1. C$_6$H$_4$F$_4$Br$_2$As$_2$ (P$\bar{1}$, no. 2): r²SCAN+D3(BJ)-ATM (remark: without LO-TO splitting) maximum zone-center phonon frequency (no LO-TO splitting) 3141 1/cm
2. NaPbRhH$_6$ (F$\bar{4}$3m, no. 216): BEEF-vdW (remark: without LO-TO splitting) maximum zone-center phonon frequency (no LO-TO splitting) 1799 1/cm
3. HfTiN$_2$O (I4mm, no. 107): SevenNet-0+D3(BJ) (machine-learned potential) (remark: without LO-TO splitting) maximum zone-center phonon frequency (no LO-TO splitting) 720 1/cm
4. Ti$_2$SiBiTe$_2$ (P$\bar{4}$m2, no. 115): LDA (remark: without LO-TO splitting) maximum zone-center phonon frequency (no LO-TO splitting) 279 1/cm
5. NaLiPb$_2$Cl$_6$ (R3, no. 146): PBEsol (remark: without LO-TO splitting) maximum zone-center phonon frequency (no LO-TO splitting) 231 1/cm
6. CsMgZn$_3$As$_3$ (Pmm2, no. 25): PBEsol (remark: without LO-TO splitting) maximum zone-center phonon frequency (no LO-TO splitting) 307 1/cm
7. GeC$_2$As$_4$ (Pn$\bar{3}$m, no. 224): PET-OMat-S (machine-learned potential) (remark: without LO-TO splitting) maximum zone-center phonon frequency (no LO-TO splitting) 1014 1/cm
8. NaTlHg$_2$Sb$_2$ (P$\bar{3}$m1, no. 164): MACE-MPA-0+D3(BJ) (machine-learned potential) (remark: without LO-TO splitting) maximum zone-center phonon frequency (no LO-TO splitting) 159 1/cm
9. CuTi$_4$Al$_5$ (P4/mmm, no. 123): PET-MAD-S 1.6 (machine-learned potential) (remark: without LO-TO splitting) maximum zone-center phonon frequency (no LO-TO splitting) 327 1/cm
10. Co2InAg3Au4 (Amm2): SevenNet-l3i5 (machine-learned potential) (remark: not the ground state; without LO-TO splitting) maximum zone-center phonon frequency (no LO-TO splitting) 181 1/cm
11. V$_4$CrFe$_3$ (P4/mmm, no. 123): PET-OMat-S (machine-learned potential) (remark: without LO-TO splitting) maximum zone-center phonon frequency (no LO-TO splitting) 334 1/cm
12. ScCoNiGe$_2$ (I$\bar{4}$m2, no. 119): SevenNet-0 (machine-learned potential) (remark: without LO-TO splitting) maximum zone-center phonon frequency (no LO-TO splitting) 281 1/cm